Simulation summary

TaNb3BC3 (#8); PET-OMat-S (machine-learned potential) (remark: doubtful: the cell and its end members may not have kept one structure); ΔH_mix relative to TaNb3B4 (Cm) and TaNb3C4 (Cm) 450.5 meV/atom
TaNb3B3C (#8); PBEsol (remark: doubtful: the cell and its end members may not have kept one structure); ΔH_mix relative to TaNb3B4 (Cm) and TaNb3C4 (Cm) 165.6 meV/atom